Calculated properties

Compound & Space group & System & Functional & Remark & top zone-centre optical mode [cm^-1] \\
\hline
HfNb$_2$ & Cmcm & - & DFT-PBEsol & without LO-TO splitting & 202 \\
Rb4Au4Se2TeS & Imm2 & at 2 GPa & DFT-PBEsol & without LO-TO splitting & 341 \\
LuPb & Cmcm & - & HISS & without LO-TO splitting & 129 \\
CsRbKSb & F-43m & - & DFT-PBEsol & without LO-TO splitting & 101 \\